Within DFT (PBE), a (100)-oriented surface of Pt-Ni-Al compound PtNiAl₂ (#31) (8.3 Å film) is found to have a surface energy of 1.61 J m⁻².
Within PET-OMat-S (machine-learned potential), the (11-20) surface of RuNi (R-3m) (7.9 Å film) is found to have a surface energy of 2.42 J m⁻².
Within DFT (LDA), a (010)-oriented surface of MnP-type nickel germanide (7.0 Å film) is found to have a surface energy of 1.90 J m⁻².
A (100)-oriented surface of silver gold telluride AgAuTe (#63) (6.6 Å film) was studied in PET-OMat-S (machine-learned potential), where its surface energy equals -0.02 J m⁻².
Within SevenNet-l3i5 (machine-learned potential), a (010)-oriented surface of ordered Hf₀.₅Ti₀.₅O₂ (#11) (5.5 Å film) is found to have a surface energy of 0.89 J m⁻².
Within WC, a (100)-oriented surface of Mn-Fe compound Mn₂Fe₃ (#12) (10.4 Å film) (remark: doubtful: it includes the strain energy of another functional's geometry) is found to have a surface energy of 3.58 J m⁻².
The (11-20) surface of In3P2As (P3m1) (8.5 Å film) was studied in DFT (r2SCAN), where its surface energy equals 0.65 J m⁻².
A (001)-oriented surface of rock-salt lead(II) telluride (16.1 Å film) was studied in DFT (PBEsol), where its surface energy equals 0.24 J m⁻².
Within revPBE, the (010) surface of TcO2 (P21/c) (4.8 Å film) is found to have a surface energy of 1.28 J m⁻².
A (112̄0)-oriented surface of hcp hafnium (#194) (6.4 Å film) was studied in DFT (PBE), where its surface energy equals 1.85 J m⁻².
Within DFT (LDA), a (111)-oriented surface of fcc indium (8.3 Å film) (remark: doubtful: it includes the strain energy of another functional's geometry) is found to have a surface energy of 0.48 J m⁻². In the lab, In (I4/mmm) shows a mean surface energy of 0.674 J/m² (high temperature, near melting point).
A (100)-oriented surface of strontium zirconium tin oxide Sr₂ZrSnO₆ (#87) (8.7 Å film) was studied in rigid-ion Morse (force field), where its surface energy equals 1.76 J m⁻².
Within MACE-MPA-0 (machine-learned potential), a (112̄0)-oriented surface of GaAlNP (#156) (5.3 Å film) is found to have a surface energy of 0.68 J m⁻².
The (11-20) surface of wurtzite CdO (P63mc) (5.5 Å film) was studied in SevenNet-0 (machine-learned potential), where its surface energy equals 0.66 J m⁻². Experimentally, CdO (Fm-3m) has a mean surface energy of 0.5 J/m² (rough surface enthalpy from heat of dissolution of powder, heat of solution calorimetry).
Within rigid-ion Morse (force field), a (100)-oriented surface of titanium orthosilicate (#65) (12.5 Å film) is found to have a surface energy of 1.93 J m⁻².
A (100)-oriented surface of ordered Hf₀.₅Zr₀.₅O₂ (#59) (3.6 Å film) was studied in DFT (PBEsol), where its surface energy equals 0.97 J m⁻².